DFT-r2SCAN run on CaLaCrO4 (Cmcm) finished: largest on-site spin moment = 2.740 Bohr magnetons
DFT-r2SCAN run on orthorhombic SrFe2Ge2O7 (Cmcm) finished: largest on-site spin moment = 3.580 Bohr magnetons
DFT-PBEsol run on orthorhombic MnNi (Amm2) finished: largest on-site spin moment = 1.938 Bohr magnetons
DFT-PBEsol run on Mn2HfTiO6 (R3) finished: largest on-site spin moment = 4.493 Bohr magnetons
PBE+U run on hexagonal EuPd2Ag3 (P6322) finished: largest on-site spin moment = 6.720 Bohr magnetons
DFT-PBE run on Ca2TiMnO6 (Fm-3m), on the lattice of Sr2TiMnO6 finished: largest on-site spin moment = 2.683 Bohr magnetons
DFT-r2SCAN run on tetragonal K2NiO2 (I4/mmm) finished: largest on-site spin moment = 1.301 Bohr magnetons
DFT-r2SCAN run on monoclinic lithium nickel dioxide (C2/m) finished: largest on-site spin moment = 0.826 Bohr magnetons
DFT-r2SCAN run on Cs2FeGaS4 (C2), +3% biaxial strain in the (001) plane finished: largest on-site spin moment = 3.631 Bohr magnetons
PBE+U run on Ruddlesden-Popper Eu3Ti2O7 finished: largest on-site spin moment = 6.700 Bohr magnetons
DFT-PBE run on TaVCo (Amm2) finished: largest on-site spin moment = 0.000 Bohr magnetons
DFT-PBE run on tetragonal EuCo2Si2 (I4/mmm), -2% biaxial strain in the (001) plane finished: largest on-site spin moment = 6.406 Bohr magnetons, strain energy per atom = 9.316 meV/atom, direction-averaged in-plane stress σ_ip (positive for tension) = -4.874 GPa
PBE+U run on monoclinic Cr2RhP2O10 (P21/c) finished: largest on-site spin moment = 2.860 Bohr magnetons
DFT-r2SCAN run on orthorhombic Eu3La3Ga2O10 (Fmm2) finished: largest on-site spin moment = 6.622 Bohr magnetons
DFT-r2SCAN run on Ni2Mn2O7 (Fd-3m) finished: largest on-site spin moment = 3.980 Bohr magnetons
DFT-PBE run on orthorhombic vanadium(II) sulfide (Cmcm), on the lattice of VSe finished: largest on-site spin moment = 2.777 Bohr magnetons